{"compound": "Cs3In2Br9", "space_group": "P63/mmc", "method": "r2SCAN+rVV10", "modulus of rigidity [GPa]": 8.1, "Young modulus [GPa]": 20.6, "Poisson's ratio": 0.28, "theoretical density [g/cm³]": 4.60, "bulk modulus under hydrostatic loading [GPa]": 15.4, "universal anisotropy": 0.46}
{"compound": "SrPtF6", "space_group": "R-3", "method": "r²SCAN", "modulus of rigidity [GPa]": 7.6, "Young modulus [GPa]": 19.9, "Poisson's ratio": 0.31, "theoretical density [g/cm³]": 5.24, "bulk modulus under hydrostatic loading [GPa]": 16.1, "universal anisotropy": 23}
{"compound": "CsHg2", "space_group": "Imma", "method": "r²SCAN", "modulus of rigidity [GPa]": 4.2, "Young modulus [GPa]": 11.2, "Poisson's ratio": 0.34, "theoretical density [g/cm³]": 7.71, "bulk modulus under hydrostatic loading [GPa]": 11.4, "universal anisotropy": 1.6}
{"compound": "Cu3VO6", "space_group": "Cmc21", "method": "r²SCAN", "modulus of rigidity [GPa]": 32.8, "Young modulus [GPa]": 83.4, "Poisson's ratio": 0.27, "theoretical density [g/cm³]": 4.50, "bulk modulus under hydrostatic loading [GPa]": 48.6, "universal anisotropy": 1.8}
{"compound": "Ti4Nb3Bi", "space_group": "P4/mmm", "method": "r²SCAN", "modulus of rigidity [GPa]": 41.4, "Young modulus [GPa]": 111, "Poisson's ratio": 0.35, "theoretical density [g/cm³]": 7.69, "bulk modulus under hydrostatic loading [GPa]": 120, "universal anisotropy": 0.56}
{"compound": "Ba4Ga4SnSe12", "space_group": "P-421c", "method": "r2SCAN+rVV10", "modulus of rigidity [GPa]": 17.3, "Young modulus [GPa]": 44.7, "Poisson's ratio": 0.30, "theoretical density [g/cm³]": 5.20, "bulk modulus under hydrostatic loading [GPa]": 36.4, "universal anisotropy": 0.58, "measured": "density 5.221 g/cm³ (tetragonal, X-ray density)"}
{"compound": "Mg3Zn2", "space_group": "Immm", "method": "r²SCAN", "modulus of rigidity [GPa]": 30.2, "Young modulus [GPa]": 76.0, "Poisson's ratio": 0.26, "theoretical density [g/cm³]": 3.55, "bulk modulus under hydrostatic loading [GPa]": 52.1, "universal anisotropy": 0.30}
{"compound": "Sr5V2N6", "space_group": "C2/c", "method": "r²SCAN", "modulus of rigidity [GPa]": 38.9, "Young modulus [GPa]": 101, "Poisson's ratio": 0.30, "theoretical density [g/cm³]": 4.59, "bulk modulus under hydrostatic loading [GPa]": 84.0, "universal anisotropy": 0.51}
{"compound": "MgCo2Si", "space_group": "P4/mmm", "method": "r²SCAN", "modulus of rigidity [GPa]": 99.6, "Young modulus [GPa]": 242, "Poisson's ratio": 0.22, "theoretical density [g/cm³]": 6.01, "bulk modulus under hydrostatic loading [GPa]": 138, "universal anisotropy": 0.45}
{"compound": "Bi7O4(PO4)4", "space_group": "P-1", "method": "r²SCAN", "modulus of rigidity [GPa]": 40.3, "Young modulus [GPa]": 102, "Poisson's ratio": 0.27, "theoretical density [g/cm³]": 7.41, "bulk modulus under hydrostatic loading [GPa]": 71.1, "universal anisotropy": 0.56}
{"compound": "YScSi", "space_group": "I4/mmm", "method": "r²SCAN", "modulus of rigidity [GPa]": 55.8, "Young modulus [GPa]": 135, "Poisson's ratio": 0.21, "theoretical density [g/cm³]": 3.91, "bulk modulus under hydrostatic loading [GPa]": 76.9, "universal anisotropy": 0.21}
{"compound": "Ba2Ag2CuMgF14", "space_group": "C2/c", "method": "r²SCAN", "modulus of rigidity [GPa]": 21.2, "Young modulus [GPa]": 57.1, "Poisson's ratio": 0.35, "theoretical density [g/cm³]": 5.18, "bulk modulus under hydrostatic loading [GPa]": 62.4, "universal anisotropy": 0.71}
{"compound": "Nb15Ru", "space_group": "Pm-3m", "method": "r²SCAN", "modulus of rigidity [GPa]": 33.9, "Young modulus [GPa]": 95.7, "Poisson's ratio": 0.41, "theoretical density [g/cm³]": 8.78, "bulk modulus under hydrostatic loading [GPa]": 183, "universal anisotropy": 2.0}
{"compound": "Mg4IrIn3", "space_group": "P4/mmm", "method": "r²SCAN", "modulus of rigidity [GPa]": 22.5, "Young modulus [GPa]": 59.8, "Poisson's ratio": 0.33, "theoretical density [g/cm³]": 6.40, "bulk modulus under hydrostatic loading [GPa]": 56.5, "universal anisotropy": 1.4}
{"compound": "Fe3Rh4Si", "space_group": "I4/mmm", "method": "r²SCAN", "modulus of rigidity [GPa]": 88.1, "Young modulus [GPa]": 233, "Poisson's ratio": 0.32, "theoretical density [g/cm³]": 9.58, "bulk modulus under hydrostatic loading [GPa]": 219, "universal anisotropy": 0.55}
{"compound": "IrPd2Al8", "space_group": "C2/m", "method": "r²SCAN", "modulus of rigidity [GPa]": 54.8, "Young modulus [GPa]": 144, "Poisson's ratio": 0.31, "theoretical density [g/cm³]": 5.93, "bulk modulus under hydrostatic loading [GPa]": 129, "universal anisotropy": 0.52}
{"compound": "Li2ZrF6", "space_group": "P-31m", "method": "r²SCAN", "modulus of rigidity [GPa]": 41.5, "Young modulus [GPa]": 103, "Poisson's ratio": 0.24, "theoretical density [g/cm³]": 3.69, "bulk modulus under hydrostatic loading [GPa]": 65.5, "universal anisotropy": 0.43}
{"compound": "Pb2UO2(PO4)2", "space_group": "P-1", "method": "r²SCAN", "modulus of rigidity [GPa]": 23.4, "Young modulus [GPa]": 59.8, "Poisson's ratio": 0.28, "theoretical density [g/cm³]": 6.23, "bulk modulus under hydrostatic loading [GPa]": 42.8, "universal anisotropy": 2.3, "measured": "density 6.29 g/cm³ (anhydrous parsonite)"}
{"compound": "ThCr2Si2-type NdCo2Si2", "method": "r²SCAN", "modulus of rigidity [GPa]": 97.9, "Young modulus [GPa]": 238, "Poisson's ratio": 0.22, "theoretical density [g/cm³]": 6.91, "bulk modulus under hydrostatic loading [GPa]": 139, "universal anisotropy": 0.58}
{"compound": "Y2MgMnO6", "space_group": "C2/m", "method": "r2SCAN+U", "modulus of rigidity [GPa]": 77.2, "Young modulus [GPa]": 201, "Poisson's ratio": 0.30, "theoretical density [g/cm³]": 5.38, "bulk modulus under hydrostatic loading [GPa]": 164, "universal anisotropy": 1.1}
{"compound": "GeSi", "space_group": "P21", "method": "r²SCAN", "modulus of rigidity [GPa]": 63.0, "Young modulus [GPa]": 151, "Poisson's ratio": 0.20, "theoretical density [g/cm³]": 3.91, "bulk modulus under hydrostatic loading [GPa]": 84.3, "universal anisotropy": 0.26}
{"compound": "Ce2Co3Ge5", "space_group": "Ibam", "method": "r²SCAN", "modulus of rigidity [GPa]": 67.5, "Young modulus [GPa]": 167, "Poisson's ratio": 0.24, "theoretical density [g/cm³]": 8.14, "bulk modulus under hydrostatic loading [GPa]": 107, "universal anisotropy": 0.20}
{"compound": "Gd3NiAlS7", "space_group": "P63", "method": "r²SCAN", "modulus of rigidity [GPa]": 36.6, "Young modulus [GPa]": 92.7, "Poisson's ratio": 0.27, "theoretical density [g/cm³]": 5.22, "bulk modulus under hydrostatic loading [GPa]": 66.0, "universal anisotropy": 0.10}
{"compound": "RhPdIn2", "space_group": "P4/mmm", "method": "r²SCAN", "modulus of rigidity [GPa]": 32.3, "Young modulus [GPa]": 90.6, "Poisson's ratio": 0.40, "theoretical density [g/cm³]": 10.7, "bulk modulus under hydrostatic loading [GPa]": 151, "universal anisotropy": 6.1}
{"compound": "fcc Th", "method": "r²SCAN", "modulus of rigidity [GPa]": 41.5, "Young modulus [GPa]": 99.8, "Poisson's ratio": 0.20, "theoretical density [g/cm³]": 12, "bulk modulus under hydrostatic loading [GPa]": 55.8, "universal anisotropy": 1.1, "measured": "shear modulus 27.6 GPa, Young's modulus 78.45 GPa, Poisson's ratio 0.27 (α), density 11.7 g/cm³ (fcc (α)), bulk modulus 54 GPa (isothermal, piston-cylinder compression)"}
{"compound": "HfTaB3", "space_group": "Cmcm", "method": "r²SCAN", "modulus of rigidity [GPa]": 240, "Young modulus [GPa]": 558, "Poisson's ratio": 0.16, "theoretical density [g/cm³]": 12.5, "bulk modulus under hydrostatic loading [GPa]": 276, "universal anisotropy": 0.14}
{"compound": "KSn", "space_group": "I41/acd", "method": "r²SCAN", "modulus of rigidity [GPa]": 9.2, "Young modulus [GPa]": 22.8, "Poisson's ratio": 0.24, "theoretical density [g/cm³]": 3.42, "bulk modulus under hydrostatic loading [GPa]": 14.5, "universal anisotropy": 0.08}
{"compound": "Ba8CuSi16", "space_group": "Pm", "method": "r²SCAN", "modulus of rigidity [GPa]": 18.3, "Young modulus [GPa]": 46.5, "Poisson's ratio": 0.27, "theoretical density [g/cm³]": 3.71, "bulk modulus under hydrostatic loading [GPa]": 33.9, "universal anisotropy": 0.85}
{"compound": "BaSrPt2", "space_group": "P-6m2", "method": "r²SCAN", "modulus of rigidity [GPa]": 22.3, "Young modulus [GPa]": 59.3, "Poisson's ratio": 0.33, "theoretical density [g/cm³]": 8.79, "bulk modulus under hydrostatic loading [GPa]": 56.0, "universal anisotropy": 0.28}
{"compound": "cubic antiperovskite Ba3AsN", "method": "r2SCAN+rVV10", "modulus of rigidity [GPa]": 30.0, "Young modulus [GPa]": 73.4, "Poisson's ratio": 0.22, "theoretical density [g/cm³]": 5.33, "bulk modulus under hydrostatic loading [GPa]": 44.4, "universal anisotropy": 0.26}
{"compound": "K2SnAs2S6", "space_group": "P-3", "method": "r2SCAN+rVV10", "modulus of rigidity [GPa]": 18.8, "Young modulus [GPa]": 47.7, "Poisson's ratio": 0.27, "theoretical density [g/cm³]": 3.23, "bulk modulus under hydrostatic loading [GPa]": 32.0, "universal anisotropy": 1.1, "measured": "K2SnAs2S6 (phase not stated): density 3.18 g/cm³ (calculated from X-ray cell)"}
{"compound": "Mg4AuGa", "space_group": "P4/mmm", "method": "r²SCAN", "modulus of rigidity [GPa]": 18.6, "Young modulus [GPa]": 49.8, "Poisson's ratio": 0.34, "theoretical density [g/cm³]": 4.57, "bulk modulus under hydrostatic loading [GPa]": 52.1, "universal anisotropy": 0.20}